First-principles data

[GGA-PBEsol] RbAgB2F8 in Amm2: ε∞ (isotropic average) = 1.937, directionally averaged long-wavelength refractive index = 1.392
[GGA-PBE] barium calcium tin oxide (BaCaSn2O6) in Fm-3m, #225 (remark: doubtful): ε∞ (isotropic average) = 4.657, directionally averaged long-wavelength refractive index = 2.158